DFT results

Au2In6Bi (space group P-3m1) | PBEsol | volume 26 Å³/atom
HfZrSnS₆, freestanding sheet | HSE06 | computed smallest direct gap 2.005 eV
tetragonal Sr₂TiSnO₆ (space group I4/m), lattice parameters set to Sr₂HfSnO₆ values | PBEsol | electron effective mass 0.54 m_e
monoclinic ordered Mg₀.₂₅Cd₀.₁₂₅Zn₀.₆₂₅O (space group Cm), +0.5% isotropic strain within the (001) plane | LDA | volume 12 Å³/atom